Computed values

Compound  Symmetry  Theory  Remark  Magnetic moment per atom [μ_B/atom]
SnGe9  I-4  DFT (r2SCAN)  -  0.00
V2GaCl7  R-3  r²SCAN+rVV10  -  0.00
AgSrP  P6_3/mmc  DFT (r2SCAN)  -  0.00
NdLiAs2  P4/nmm  DFT (PBE)  4f moments left out  0.00
CaCrF4  I41md  DFT (PBE)  -  0.67
Co4Tl3F13  I4/mmm  DFT (r2SCAN)  -  0.00
AlKGe  P4/nmm  DFT (r2SCAN)  -  0.00
LaB3C3  Pm-3n  DFT (r2SCAN)  -  0.00
SnPtPa  F-43m  DFT (r2SCAN)  -  0.33
WMnAg2O6  Fm-3m  DFT (r2SCAN)  -  0.00
MgCs2F4  I4/mmm  hybrid DFT (HSE06)  -  0.00
L12 AgPt3  Pm-3m  DFT (r2SCAN)  -  0.00
BiCuSeCl2  Pnma  r²SCAN+D4  -  0.00
KTaO2  P63/mmc  hybrid DFT (HSE06)  -  0.00
ScNi4Sb  F-43m  DFT (r2SCAN)  -  0.14
Ir5Sc2SiB2  P4/mbm  DFT (r2SCAN)  -  0.00